Calculated properties

## trivalent carbon defect bonded to three silicon atoms near the interface of SiO2 on the polar faces of 4H-SiC, 1.0 Å deep in 4H-SiC, interface 2, C-face (000-1) 4H-SiC/SiO2
HSE06 results
remark: one site in one model; one charge is only metastable; this method failed its lab check
trap energy ET − EV for the +1/0 transition, with EV of 4H-SiC: -0.19 eV